{"formula": "intermetallic Zr₂Ni₂In", "sg": "Cmmm", "case": "(100)-oriented surface, 7.8 Å thick", "xc": "HSE", "near-Fermi-level density of states (DOS, window half-width ≈ 0.2 eV) [states/eV per atom]": 0.692}
{"formula": "UO₂F₂", "sg": "R3̄m", "case": "nanosheet, 3-layer", "xc": "rVV10", "calculated minimum vertical band gap [eV]": 2.267}
{"formula": "intermetallic Mg₃La₂Pd₂", "sg": "C2/m", "case": "(100)-oriented surface, 9.6 Å thick", "xc": "r²SCAN", "WF [eV]": 2.91}
{"formula": "reidite (ZrSiO₄)", "sg": "I4₁/a", "case": "As-for-O substitution (As(O)), on 1 of 16 sublattice sites", "lab value": "undoped ZrSiO4 (phase not stated): band gap 6.5 eV (approximate)", "xc": "r²SCAN+D3(BJ)-ATM", "remark": "doubtful", "calculated largest spacing between adjacent energy levels near the Fermi level [eV]": 1.031}
{"formula": "In₃Al₂P₂As₃", "sg": "Imm2", "case": "(100)-oriented surface, 6.2 Å thick", "xc": "r²SCAN", "electron affinity (EA) [eV]": 4.69}
{"formula": "RbKNaCuF₆", "sg": "F4̄3m", "xc": "HSE", "magnetic moment per atom [μB per atom]": 0.20}
{"formula": "Y8C4Bi", "sg": "C2/m", "xc": "r²SCAN+D3(BJ)-ATM+SOC", "remark": "doubtful: it includes the strain energy of another functional's geometry", "formation energy [eV/atom]": -0.51}
{"formula": "SrAu2SiSe4", "sg": "I222", "xc": "SCAN+rVV10", "electron band mass [mₑ]": 0.26}
{"formula": "L12 FePd₃", "case": "Re-for-Pd substitution (Re(Pd)), on 1 of 24 sublattice sites", "xc": "optPBE-vdW", "remark": "doubtful", "near-Fermi-level density of states (DOS, window half-width ≈ 0.4 eV) [states/eV per atom]": 1.056, "spin polarization ratio near the Fermi energy [%]": -46.37, "net μ_spin per cell [μB]": 29.89, "maximum local spin moment [μB]": 3.163}
{"formula": "hafnium niobium telluride Hf₂NbTe₂", "sg": "I4/mmm", "case": "neutral Hf monovacancy (V(Hf)), calculated in a cell of 25 atoms", "xc": "rev-vdW-DF2", "near-Fermi-level density of states (DOS, window half-width ≈ 0.4 eV) [states/eV per atom]": 0.608}
{"formula": "intermetallic TiNi₂Cu", "sg": "P4/mmm", "case": "neutral antisite Ni on the Cu sublattice (Ni(Cu)), 32-atom supercell, referenced to the pure elements", "xc": "HSE", "remark": "doubtful: it includes the strain energy of another functional's geometry", "defect formation enthalpy ΔHf [eV]": -0.08}
{"formula": "Ti₄GaC₃ MAX phase", "case": "Nb-for-Ti substitution (Nb(Ti)) (3-fold site), 3.12% Nb doping", "xc": "r²SCAN", "a-axis length [Å]": 3.084, "lattice constant c [Å]": 23.17, "average distance from the dopant site to its 3 nearest neighbors [Å]": 2.104, "volume change per atom [%]": 0.188}
{"formula": "GaPSe₄", "sg": "P4̄2c", "case": "Sn-for-Ga substitution (Sn(Ga)), on 1 of 4 sublattice sites", "xc": "evGW@r²SCAN", "remark": "doubtful", "calculated largest spacing between adjacent energy levels near the Fermi level [eV]": 1.065}
{"formula": "lithium vanadium nitride LiVN₂", "sg": "I4̄2d", "case": "Sn-for-vanadium substitution (Sn(V)), on 1 of 10 sublattice sites", "xc": "DFT-LDA", "remark": "doubtful: the moment doesn't fit the electron count, so bands are partly filled on this k-mesh", "net μ_spin per cell [μB]": 0.864, "maximum local spin moment [μB]": 0.025}
{"formula": "intermetallic MgLa₂Pd₂", "sg": "P4/mbm", "case": "neutral Mg monovacancy (V(Mg)), 30-atom supercell, referenced to the pure elements", "xc": "PET-OMAD-S (machine-learned potential)", "defect formation enthalpy ΔHf [eV]": 0.95}
{"formula": "L10 VRh", "case": "(110)-oriented surface, 9.5 Å thick", "xc": "HISS", "WF [eV]": 4.52}
{"formula": "manganese iron germanide Mn₂FeGe", "sg": "F4̄3m", "case": "(110)-oriented surface, 8.0 Å thick", "xc": "GGA-PBEsol", "remark": "doubtful", "surface energy per unit area [J m⁻²]": 2.64}
{"formula": "Ta6Al7", "case": "(10-11) film, about 13 Å thick, with Ga for the outermost Al", "xc": "HISS", "near-Fermi-level density of states (DOS, window half-width ≈ 0.2 eV) [states/eV per atom]": 0.428}
{"formula": "In2Si2O7", "sg": "C2/m", "case": "Pt substituting for In, 1 in 6", "xc": "SCAN+rVV10", "remark": "doubtful: it includes the strain energy of another functional's geometry", "ΔE_sub [eV]": 5.10}
{"formula": "calcium lanthanum palladium germanide CaLaPd₄Ge₂", "sg": "P6̄m2", "xc": "HSE", "near-Fermi-level density of states (DOS, window half-width ≈ 0.2 eV) [states/eV per atom]": 0.460}
{"formula": "AgH3NBr", "sg": "P21/m", "case": "Pb substituting for Ag, 1 in 8", "xc": "PET-OMat-S+D3(BJ) (machine-learned potential)", "ΔE_sub [eV]": -0.33}
{"formula": "ZrSnS3Se", "sg": "Imm2", "case": "neutral Se vacancy, 24-atom cell", "xc": "r²SCAN", "mean radial shift ⟨Δr⟩ of the defect's first neighbours (negative if inward) [Å]": 0.308, "max. displacement of host atoms [Å]": 0.382}
{"formula": "potassium lead tin arsenide K₂PbSnAs₂", "sg": "P3m1", "case": "(112̄0)-oriented surface, 8.4 Å thick", "xc": "TM", "E_vac − E_VBM [eV]": 3.28}
{"formula": "half-Heusler TiPtGe", "sg": "F4̄3m", "case": "Sc-for-Ge substitution (Sc(Ge)), on 1 of 8 sublattice sites", "xc": "optB88-vdW", "net μ_spin per cell [μB]": 1, "maximum local spin moment [μB]": 0.282}
{"formula": "HfTa3C2", "sg": "C2/m", "xc": "rev-vdW-DF2", "near-Fermi-level density of states (DOS, window half-width ≈ 0.4 eV) [states/eV per atom]": 0.506}
{"formula": "MnFe2Ni", "sg": "R-3m", "xc": "GGA-PBEsol", "remark": "doubtful", "elastic stiffness constant C12 [GPa]": 136.4, "elastic stiffness constant C13 [GPa]": 85.72, "elastic stiffness constant C33 [GPa]": 470.3, "elastic stiffness constant C44 [GPa]": 112.3, "maximum local spin moment [μB]": 1.368, "isotropic Poisson ratio (VRH)": 0.244}
{"formula": "KB₂SbO₆", "sg": "R3̄", "case": "Mo-for-Sb substitution (Mo(Sb)), on 1 of 4 sublattice sites", "xc": "GGA-PBEsol", "net μ_spin per cell [μB]": 1, "maximum local spin moment [μB]": 0.574}
{"formula": "Zr4InC2S", "sg": "P-6m2", "xc": "GGA-PBEsol", "near-Fermi-level density of states (DOS, window half-width ≈ 0.2 eV) [states/eV per atom]": 0.256, "polycrystalline shear modulus in the Voigt-Reuss-Hill approximation [GPa]": 102.7, "modulus of elasticity (Hill average) [GPa]": 250.0, "elastic stiffness constant C11 [GPa]": 285.8, "elastic stiffness constant C12 [GPa]": 70.60, "elastic stiffness constant C13 [GPa]": 86.95}
{"formula": "intermetallic VPd₂Ag", "sg": "P4/mmm", "case": "Pt-for-Pd substitution (Pt(Pd)), on 1 of 16 sublattice sites", "xc": "AM05", "remark": "doubtful: it includes the strain energy of another functional's geometry", "ΔE_sub [eV]": -0.40}
{"formula": "2H-TaS₂", "sg": "P6₃/mmc", "case": "Zr-for-Ta substitution (Zr(Ta)), on 1 of 8 sublattice sites", "xc": "rVV10", "ΔE_sub [eV]": -0.72}
{"formula": "Hf₃Zr₂CN₄", "sg": "R3m", "case": "neutral Hf monovacancy (V(Hf)) (site 2 of 3), 30-atom supercell, referenced to the pure elements", "xc": "optB88-vdW", "remark": "doubtful: it includes the strain energy of another functional's geometry", "defect formation enthalpy ΔHf [eV]": 4.94}
{"formula": "RbLiGeF6", "sg": "P312", "xc": "r²SCAN", "cell volume per atom [Å^3/atom]": 15.4}